## Cu2CoGa [P4/mmm]
r²SCAN results
fractional change in magnetic moment per fractional change in volume: 0.64
modulus of hydrostatic compression: 157 GPa

## La$_6$RuBi$_2$ [P$\bar{6}$2m, #189]
r2SCAN+rVV10 results
fractional change in magnetic moment per fractional change in volume: 1.37
modulus of hydrostatic compression: 48.7 GPa

## Sc$_2$IrAl$_3$ [P6$_3$/mmc, #194]
r²SCAN results
fractional change in magnetic moment per fractional change in volume: 1.07
modulus of hydrostatic compression: 129 GPa

## V$_3$Mn$_2$Al$_3$ [Immm, #71]
r²SCAN results
fractional change in magnetic moment per fractional change in volume: 1.48
modulus of hydrostatic compression: 109 GPa

## Ti$_2$VCu [P4/mmm, #123]
r²SCAN results
fractional change in magnetic moment per fractional change in volume: 1.62
modulus of hydrostatic compression: 126 GPa

## CeIr$_2$B$_2$C [I4/mmm, #139]
r²SCAN results
fractional change in magnetic moment per fractional change in volume: 4.90
modulus of hydrostatic compression: 236 GPa

## Ti$_5$TaSb$_2$ [P$\bar{4}$m2, #115]
r²SCAN results
fractional change in magnetic moment per fractional change in volume: 1.32
modulus of hydrostatic compression: 131 GPa

## TiCo$_3$Zn$_2$ [Cmmm, #65]
r²SCAN results
fractional change in magnetic moment per fractional change in volume: 2.36
modulus of hydrostatic compression: 146 GPa

## YCo$_2$GeP [I4mm, #107]
r²SCAN results
fractional change in magnetic moment per fractional change in volume: 1.40
modulus of hydrostatic compression: 142 GPa

## Ni$_5$Rh$_2$Ir [I4/mmm, #139]
r²SCAN results
fractional change in magnetic moment per fractional change in volume: 2.14
modulus of hydrostatic compression: 229 GPa

## ScNi2RhB [P4/mmm]
r²SCAN results
fractional change in magnetic moment per fractional change in volume: 5.60
modulus of hydrostatic compression: 187 GPa

## bilayer calcium ruthenate [Cmc2$_1$, #36]
r²SCAN results
fractional change in magnetic moment per fractional change in volume: 0.06
modulus of hydrostatic compression: 166 GPa